First-principles data

crystal; system; functional; remark; result
aqueous cleavage of the Ga-O bond of [Ga(OH)3-OSi(OH)3]⁻ (a cluster model of a silicate of Ga) by H2O2 (keeping its O-O bond); 3 additional explicit water molecules, 1 M etchant, pathway in which the metal first binds the incoming group; ωB97M-V/SMD//B3LYP-D4; "this method missed its lab check; includes the metal's uptake of water; the metal may hold too few waters; forms with a further bridge, which can be much lower, were left out"; "Gibbs energy of the reactant complex relative to the separated reactants (25 °C) -0.1 kJ/mol; Gibbs energy of the first transition state relative to the separated reactants (Ga-O forms and H transfer, 25 °C) 56.4 kJ/mol; Gibbs energy of the first intermediate relative to the separated reactants (with the bond whole and a new group other than water on the metal, 25 °C) 6.8 kJ/mol; Gibbs energy of the second transition state relative to the separated reactants (2 H transfers, 25 °C) 66.8 kJ/mol; Gibbs energy of the second intermediate relative to the separated reactants (with the bond whole and a new group other than water on the metal, 25 °C) 39.2 kJ/mol; Gibbs energy of the third transition state relative to the separated reactants (Ga-O breaks, 25 °C) 44.5 kJ/mol"
the aqueous cleavage of the Si-N bond of Si(NH2)F2-N(SiH3)2 (a cluster model of silicon nitride) by OH⁻; 3 further explicit waters, etchant at 1 mol/L, associative path; LC-ωPBE-D3(BJ)/SMD//B3LYP-D4; this method missed its lab check; "Gibbs energy of the reactant complex relative to the separated reactants (25 °C) 33.1 kJ/mol; Gibbs energy of the first transition state relative to the separated reactants (Si-O forms and H transfer, 25 °C) 50.8 kJ/mol; Gibbs energy of the first intermediate relative to the separated reactants (adduct, 25 °C) -44.9 kJ/mol; Gibbs energy of the second transition state relative to the separated reactants (2 H transfers, 25 °C) -11.6 kJ/mol; Gibbs energy of the second intermediate relative to the separated reactants (adduct, 25 °C) -11.9 kJ/mol; Gibbs energy of the third transition state relative to the separated reactants (Si-O forms and H transfer, 25 °C) 14.6 kJ/mol"
aqueous cleavage of the Si-F bond of Si(OSiH3)(OH)2-F (a cluster model of fluorinated SiO2) by water; extra explicit H2O: 3, medium: pure water, mechanism: associative; LC-ωPBE-D3(BJ)/SMD//B3LYP-D4; this method missed its lab check; "Gibbs energy of the reactant complex relative to the separated reactants (25 °C) 10.3 kJ/mol; Gibbs energy of the first transition state relative to the separated reactants (Si-O forms, 25 °C) 38.8 kJ/mol; Gibbs energy of the first intermediate relative to the separated reactants (adduct, 25 °C) 28.6 kJ/mol; Gibbs energy of the second transition state relative to the separated reactants (H transfer, 25 °C) 47.4 kJ/mol; Gibbs energy of the second intermediate relative to the separated reactants (adduct, 25 °C) 46.8 kJ/mol; Gibbs energy of the third transition state relative to the separated reactants (Si-F breaks, 25 °C) 73.6 kJ/mol"
neutral aqueous hydrolysis of Sc(OH)2(H2O)–OSc(OH)2(H2O) (a cluster mimicking Sc2O3) at the Sc–O bond; hydrolysis in pure water, 3 additional explicit water molecules; LC-ωPBE-D3(BJ)/SMD//B3LYP-D4; "this method missed its lab check; includes the metal's uptake of water; the metal may hold too few waters; forms with a further bridge, which can be much lower, were left out"; "Gibbs energy of the reactant complex relative to the separated reactants (25 °C) -43.3 kJ/mol; Gibbs energy of the transition state relative to the separated reactants (Sc-O breaks, 25 °C) -2.3 kJ/mol; Gibbs energy of the product complex relative to the separated reactants (25 °C) -25.9 kJ/mol"
cleavage of the Sn–O bond by aqueous OH⁻ in the Sn(OH)3-OSn(OH)3 cluster model of SnO2; no further explicit waters, etchant at 1 mol/L, hydrolysis; LC-ωPBE-D3(BJ)/SMD//B3LYP-D4; "this method missed its lab check; includes the metal's uptake of water; the metal may hold too few waters; with so few waters the separated reactants lie too high, so the etchant seems too reactive; forms with a further bridge, which can be much lower, were left out"; "Gibbs energy of the reactant complex relative to the separated reactants (25 °C) -118.6 kJ/mol; Gibbs energy of the transition state relative to the separated reactants (Sn-O breaks, 25 °C) -17.5 kJ/mol; Gibbs energy of the product complex relative to the separated reactants (25 °C) -32.7 kJ/mol"
Sn-O hydrolysis step in acidic wet etching of SnO2 (modeled by the Sn(OH)3-OSn(OH)3 cluster) with aqueous H3O⁺; 4 more waters included explicitly, 1 mol dm⁻³ etchant, proceeds by hydrolysis; ωB97M-V/SMD//B3LYP-D4; "this method missed its lab check; includes the metal's uptake of water; the metal may hold too few waters; forms with a further bridge, which can be much lower, were left out"; "Gibbs energy of the reactant complex relative to the separated reactants (25 °C) -79.2 kJ/mol; Gibbs energy of the transition state relative to the separated reactants (Sn-O breaks, 25 °C) -37.8 kJ/mol; Gibbs energy of the product complex relative to the separated reactants (25 °C) -69.7 kJ/mol"
reaction of Si(OSiH3)(OH)2–OH (model compound for SiO2) with HF and the H3O⁺ ion that cleaves the Si–O linkage in water; 3 more waters included explicitly, 1 mol dm⁻³ etchant with its components already associated, proceeds associatively; r²SCAN-D4/SMD//B3LYP-D4; this method missed its lab check; "Gibbs energy of the reactant complex relative to the separated reactants (25 °C) 24.1 kJ/mol; Gibbs energy of the first transition state relative to the separated reactants (Si-F forms and 3 H transfers, 25 °C) 59.5 kJ/mol; Gibbs energy of the intermediate relative to the separated reactants (adduct, 25 °C) 18.5 kJ/mol; Gibbs energy of the second transition state relative to the separated reactants (Si-O breaks, 25 °C) 28.4 kJ/mol; Gibbs energy of the product complex relative to the separated reactants (25 °C) -7.0 kJ/mol"
aqueous cleavage of the Si-N bond of SiF3-NHSiH3 (a cluster model of silicon nitride) by NH2OH (by its O); plus 3 explicit H2O, etchant conc. 1 M, proceeding associatively; r²SCAN-D4/SMD//B3LYP-D4; this method missed its lab check; "Gibbs energy of the reactant complex relative to the separated reactants (25 °C) 22.8 kJ/mol; Gibbs energy of the first intermediate relative to the separated reactants (adduct, 25 °C) 11.3 kJ/mol; Gibbs energy of the second transition state relative to the separated reactants (H transfer, 25 °C) 15.7 kJ/mol; Gibbs energy of the second intermediate relative to the separated reactants (adduct, 25 °C) -23.1 kJ/mol; Gibbs energy of the third transition state relative to the separated reactants (Si-O forms, 25 °C) 15.7 kJ/mol; Gibbs energy of the third intermediate relative to the separated reactants (adduct, 25 °C) 3.0 kJ/mol"